Simulation summary

Calculations on Ni15P6Ru5Ti3 (No. 8) with PBEsol yield a D_calc of 8.28 g/cm³ and a total DOS at the Fermi energy of 0.49 per eV per atom.
With r2SCAN+rVV10, we obtain for H3Na3Se2Te (No. 156) a D_calc of 3.25 g/cm³, an E_compound − E_competing phases of 40 meV atom⁻¹ and an atomisation energy per atom of 2.66 eV/atom.
With optB86b-vdW, we obtain for γ-gallium(II) selenide (No. 160) a magnetization M of 0.00 Bohr magnetons per atom.
With HSE06, we obtain for Cd4Li14O9 (No. 12) a magnetization M of 0.00 Bohr magnetons per atom.
With r²SCAN, we obtain for BNaO4Ti (No. 62) an E_f of -2.73 eV/atom.
With r2SCAN+rVV10, we obtain for caesium sulphide (Cs2S) (No. 225) a D_calc of 3.76 g/cm³, an E_compound − E_competing phases of 15 meV atom⁻¹ and an atomisation energy per atom of 2.81 eV/atom. In the lab, Cs2S (Pnma) shows a density of 4.19 g/cm³ (direct density measurement) and a cohesive energy of 2.74 eV per atom (heats of formation).
Calculations on Rb3BrF2 (P-3m1) with HSE06 yield a calculated band gap of 5.16 eV.
Calculations on LiAuNb2O6 (R3) with r2SCAN+rVV10 yield an E_f of -2.28 eV/atom.